compound; symmetry; system; functional; remark; theoretical energy gap [eV]; expt.
tetragonal Cr5Rh; P4/mmm; -; PBEsol; doubtful; 0.00; -
tetragonal SrAg2Zn2; P4/nmm; -; HSE06; -; 0.00; -
Mg2Ir3Sb; -; (10-10) thin film, ≈8-Å-thick layer with the outermost Mg substituted by In, indices in the ordered crystal's lattice basis; HSE06; -; 0.00; -
monoclinic La4GaSb; C2/c; -; HISS; -; 0.00; -
orthorhombic Hf3MnN(110); Cmcm; film 9.3 angstroms in thickness; HSE06; -; 0.00; -
SC16 GaAs; Pa-3; -; r2SCAN; -; 0.00; GaAs (phase not stated): band gap 1.43 eV (near room temperature)
TiNb5Ta2C6; Amm2; -; MS0; -; 0.00; -
monoclinic SrAuSbSe3; P21/m; -; r2SCAN; -; 0.00; -